Within DFT-LDA, zirconium ruthenium phosphide (Pnma) is found to have a density of states within about 0.4 eV of the Fermi energy of 0.554 states/eV per atom.